First-principles data

According to a learned potential, on a structure that it relaxed and DFT didn't, YFe2Si2 in I4/mmm (partner: MgO(001), face: (0 0 1)) has an interfacial adhesion work W_adh with MgO(001) (relaxed and evaluated with an ML potential, without DFT relaxation) of 0.58 J/m² and a wetting ratio with MgO(001) from a machine-learned potential (structure relaxed with that potential, not with DFT) of 0.14. At the a learned potential, on a structure that it relaxed and DFT didn't level, Hf3Co2Zn3 in P-62m (partner: MgO(001), face: (1 1 0)) shows an interfacial adhesion work W_adh with MgO(001) (relaxed and evaluated with an ML potential, without DFT relaxation) of 0.97 J/m². At the a learned potential, on a structure that it relaxed and DFT didn't level, B2 HfCo in Pm-3m (partner: MgO(001), face: (0 0 1)) shows an interfacial adhesion work W_adh with MgO(001) (relaxed and evaluated with an ML potential, without DFT relaxation) of 2.00 J/m² and a wetting ratio with MgO(001) from a machine-learned potential (structure relaxed with that potential, not with DFT) of 0.37. At the a learned potential, on a structure that it relaxed and DFT didn't level, Sc5GeTe4 in I4/m (partner: MgO(001)) shows an interfacial adhesion work W_adh with MgO(001) (relaxed and evaluated with an ML potential, without DFT relaxation) of 0.29 J/m², a wetting ratio with MgO(001) from a machine-learned potential (structure relaxed with that potential, not with DFT) of 0.25 and a MLIP-predicted interfacial energy γ with MgO(001) for a geometry optimized by the MLIP rather than DFT of 1.46 J/m².